Computed values

Li2SmSbS4 (space group P2/m) was studied in r2SCAN meta-GGA, where its ΔE_f equals -1.40 eV atom⁻¹. monoclinic Nb3V5Ir4B8 (space group Pm) was studied in r2SCAN meta-GGA, where its ΔE_f equals -0.75 eV atom⁻¹. Within r2SCAN meta-GGA, Ca2Ag2Al3 (space group C2/m) is found to have a ΔE_f of -0.29 eV atom⁻¹. Within r²SCAN+rVV10, C28H18N4O8Zn2 (space group P-1) is found to have a ΔE_f of -0.30 eV atom⁻¹. Within r2SCAN meta-GGA, AcHSe (space group P63/mmc) is found to have a ΔE_f of -1.76 eV atom⁻¹. tetragonal MnNi5 (space group P4/mmm) was studied in r2SCAN meta-GGA, where its ΔE_f equals -0.06 eV atom⁻¹. Within r2SCAN meta-GGA, hexagonal HfZrPt4Al2 (space group P-6m2) is found to have a ΔE_f of -1.24 eV atom⁻¹. orthorhombic K5SbO4F2 (space group Amm2) was studied in r2SCAN meta-GGA, where its ΔE_f equals -2.11 eV atom⁻¹.